DFT results

Formula; Space group; Theory; Result
La2RhNi2; Immm; GGA-PBEsol; "density of states within about 0.2 eV of the Fermi level 0.839 states/eV per atom; shear modulus (Hill average) 16.97 GPa; Young's modulus (Hill average) 48.22 GPa; Drude plasma energy (mean over directions) 3.402 eV; resistivity times mean free path, ρλ (mean over directions) 13.95 10⁻¹⁶ Ω m²; Poisson's ratio (Hill average) 0.421"
MoAl2Cu; P4/mmm; PET-OMat-S (machine-learned potential); "shear modulus (Hill average) 42.81 GPa; Young's modulus (Hill average) 116.5 GPa; elastic constant C11 202.9 GPa; elastic constant C12 119.3 GPa; elastic constant C13 118.6 GPa; elastic constant C33 149.4 GPa"